DFT results

film of tetragonal CaGeN2(110) on cubic Ge(111), coincidence cell 2 by r²SCAN+rVV10 with HSE06 band edges → valence band step from Ge to CaGeN2 -1.95 eV, conduction band step from Ge to CaGeN2 1.39 eV